{"compound": "am-InGaZnO4", "system": "Zn atom (bonded to 4 O; 3.76 Å from the defect) at an O vacancy (charge 0; the missing O was bonded to 1 In and 3 Zn; nearest metals Zn at 1.7 Å, Zn at 1.9 Å, In at 2.0 Å, Zn at 2.5 Å and Ga at 3.5 Å)", "method": "r²SCAN", "remark": "not checked against measurements; a learned potential made the glass; it may ionize in a larger cell; with the core hole its sign may differ", "Zn 1s binding energy shift in the initial-state approximation, relative to the Zn mean in the pristine film [eV]": 0.10, "initial-state Zn 1s core-level shift (CLS) from the same atom's binding energy in the pristine structure [eV]": 0.30}